Calculated properties

PET-OMat-S (machine-learned potential) gives InPdRuAl (#216) a bulk modulus B of 156 GPa. PET-OMat-S+D3(BJ) (machine-learned potential) predicts that Bi₂S₂Te (#12) has a bulk modulus B of 38 GPa. r2SCAN meta-GGA gives CaRhNiPb2 (I-4m2) (remark: without LO-TO splitting) a top zone-centre optical mode of 192 cm-1. SCAN predicts that HfAg₃NaSe₄ (#215) has a m_h* (harmonic average over directions) of 0.632 m0. HSE12 gives cubic calcium ferrate(IV) (#221) (at the lattice parameters of SrFeO₃) (remark: without LO-TO splitting) a top zone-centre optical mode of 555 cm-1. DFT (PBEsol) predicts that Y₂SiSe (#166) has a Debye characteristic temperature from elastic data of 334.4 K. HSE06 hybrid DFT gives AlPtRuNb (#119) a calculated band gap E_g of 0.00 eV. r2SCAN meta-GGA predicts that Cs2NaInF6 (Fm-3m) has a formation energy of -3.02 eV per atom. PBEsol+DMFT gives VHf₃CN₃ (#107) (remark: not the ground state) a largest screened d-shell local moment in the paramagnetic phase of 2.031 μB and a maximum equal-time d-shell moment of 2.478 μB. r2SCAN meta-GGA gives TiHf₂In (#123) a density of states within about 0.2 eV of the Fermi energy of 0.956 states/eV per atom and a mean Fermi speed of 2.916 10⁵ m/s. TM predicts that PbHgAg₂STe₃ (#8) has a formation energy of 0.01 eV per atom. rev-vdW-DF2 predicts that ZrTe (I41md) (remark: without LO-TO splitting) has a top zone-centre optical mode of 212 cm-1. vdW-DF3-opt2 predicts that ordered AlP₀.₈As₀.₂ (#44) (remark: doubtful: it includes the strain energy of another functional's geometry) has a formation energy of -0.62 eV per atom. vdW-DF3-opt2 gives Ru₂SrO₆ (#162) (strained +1.5% in shear between [11̄00] and [0001]) an energy relative to the unstrained structure of 0.401 meV atom⁻¹ and a stress in shear of 0.622 GPa. B3LYP gives CN (Pnnm) (+1% uniaxial strain along [010]) a lowest zone-center optical phonon frequency (negative if imaginary) of 292.8 cm-1. DFT-LDA gives Bi₂CaS₃O (#8) a lowest zone-center optical phonon frequency (negative if imaginary) of 45.65 cm-1.